DFT results

compound & space group & system & method & remark & heat of formation [eV/atom] & measured \\
\hline
Cs$_2$PbGeCl$_6$ & Fm$\bar{3}$m & - & SevenNet-0+D3(BJ) (machine-learned potential) & - & -1.60 & - \\
In$_4$PAs$_2$Sb & Cmmm & - & PBE & doubtful: it includes the strain energy of another functional's geometry & -0.01 & - \\
InGaS$_2$ & R3m & - & SevenNet-l3i5+D3(BJ) (machine-learned potential) & - & -0.63 & - \\
Zr$_2$N$_2$ClBr & R3m & - & r²SCAN & doubtful: it includes the strain energy of another functional's geometry & -2.07 & - \\
CoNiSi$_2$ & Pmm2 & - & PET-OMat-S (machine-learned potential) & - & -0.45 & - \\
Bi$_2$Sb$_2$SeTe$_5$ & C2/m & - & r2SCAN+rVV10 & doubtful: it includes the strain energy of another functional's geometry & -0.22 & - \\
ReMo3Sb2S4 & Pm & - & MACE-MPA-0 (machine-learned potential) & - & -0.45 & - \\
SnGe & R$\bar{3}$m & - & LDA & - & 0.04 & - \\
GeIn$_2$Te$_4$ & R$\bar{3}$m & atomically thin sheet, 1-layer & PET-OMat-S (machine-learned potential) & doubtful: it includes the strain energy of another functional's geometry & -0.20 & - \\
CoPtNi$_2$Si$_4$ & P2$_1$/m & - & revPBE & doubtful: it includes the strain energy of another functional's geometry & -0.50 & - \\
Hf$_2$PtNiSn$_2$ & R3m & - & PW91 & doubtful: it includes the strain energy of another functional's geometry & -0.73 & - \\
Ga$_2$GeSiO$_7$ & Cm & - & PBE & doubtful: it includes the strain energy of another functional's geometry & -1.88 & - \\
ScAlO3 & Cm & - & PBE & doubtful: it includes the strain energy of another functional's geometry & -3.15 & - \\
In$_2$Ga$_4$Al$_6$As$_3$P$_9$ & P1 & - & PBEsol & - & -0.41 & - \\
HfNi$_2$Si$_2$ & I4/mmm & - & revPBE & - & -0.73 & - \\
SnGeSeTe & P21/m & sheet, 1 layer & LDA & doubtful: it includes the strain energy of another functional's geometry & -0.03 & - \\
InGaSeTe & Cm & sheet, 1 layer & PET-MAD-S 1.6+D3(BJ) (machine-learned potential) & - & -0.47 & - \\
Li2AlGaO4 & C2221 & - & LDA & doubtful: it includes the strain energy of another functional's geometry & -2.58 & - \\
InGaSSe & R3m & atomically thin sheet, 1-layer & r2SCAN+D3(BJ) & doubtful: it includes the strain energy of another functional's geometry & -0.65 & - \\
TaPO$_5$ & P4/nmm & - & AM05 & doubtful: it includes the strain energy of another functional's geometry & -2.54 & - \\
HfInC$_2$ & P2/m & - & PET-OMAD-S (machine-learned potential) & - & 0.36 & - \\
palladium thiophosphate & P$\bar{3}$m1 & - & vdW-DF & doubtful: it includes the strain energy of another functional's geometry & -0.37 & - \\
sinoite (disilicon dinitride oxide) & - & - & PBEsol+D3 & - & -1.83 & formation enthalpy -887.5 kJ/mol (sinoite, 298.15 K) \\
HfNbCN & P3m1 & - & PBE & doubtful: it includes the strain energy of another functional's geometry & -1.13 & - \\
CsTiICl$_2$ & P4/mmm & - & RPBE & doubtful: it includes the strain energy of another functional's geometry & -1.26 & - \\
Sn$_3$Si$_2$GeO$_{12}$ & P1 & - & r2SCAN+D3(BJ) & doubtful: it includes the strain energy of another functional's geometry & -2.05 & - \\
InSbSeTe2 & R3m & - & LDA & doubtful: it includes the strain energy of another functional's geometry & -0.24 & - \\
chalcopyrite cadmium tin arsenide & - & - & PET-MAD-S 1.6+D3(BJ) (machine-learned potential) & - & -0.19 & formation enthalpy -60.7 kJ/mol \\
In$_3$GaS$_4$ & Pm & - & WC & doubtful: it includes the strain energy of another functional's geometry & -0.54 & - \\
La$_4$Pt$_4$Bi$_3$Sb & P$\bar{4}$3m & - & MACE-MPA-0+D3(BJ) (machine-learned potential) & - & -1.05 & - \\
K$_3$TaNb$_2$O$_9$ & Amm2 & - & r²SCAN & - & -2.87 & - \\
2H-WS2 & P63/mmc & - & r2SCAN+rVV10 & doubtful: it includes the strain energy of another functional's geometry & -0.97 & formation enthalpy -259.4 kJ/mol, or -0.8962 eV/atom (hexagonal, 298 K) \\